Simulation summary

1. LTT CoLa₂O₄(101): r²SCAN specific surface energy 1.08 J m-2
2. Mn₃ReNb₂(11-20) (P6₃/mmc): r²SCAN specific surface energy 2.44 J m-2
3. Ga₇Te₁₀(11-20) (R32): r²SCAN specific surface energy 0.20 J m-2
4. K2Pt2Sn (Immm), (001) surface: r2SCAN+rVV10 specific surface energy 0.37 J m-2
5. GaBi₇Ag₈K₈Cl₄₀(101) (P-1): r²SCAN specific surface energy 0.13 J m-2
6. TiTeS(0001) (P3m1): r2SCAN+rVV10 specific surface energy 0.18 J m-2
7. AuY₂Ge(001) (Amm2): r²SCAN specific surface energy 0.94 J m-2
8. Zn₈Ge₄Si₄BiP₁₅(10-1) (P1): r²SCAN specific surface energy 0.93 J m-2
9. NaAsS₂(100) (P2₁/c), another cut of the same face: r²SCAN specific surface energy 0.63 J m-2
10. stannite CuZn2GaSe4 (I-42m), (110) surface: r²SCAN specific surface energy 0.43 J m-2
11. Ba9Y2Si6O24 (R-3), (0001) surface: r²SCAN (remark: may be polar) specific surface energy 0.86 J m-2
12. α-Al₂SrO₄(011): r2SCAN+rVV10 specific surface energy 1.59 J m-2